* VNiSb in F-43m: SevenNet-l3i5 (machine-learned potential) cell volume per atom 17.1 Å³ per atom
* FeAlBi2O6 in R3, #146, uniaxially strained by +1.5% along [0001]: mBJ (remark: not the ground state) maximum local spin moment 4.120 μ_B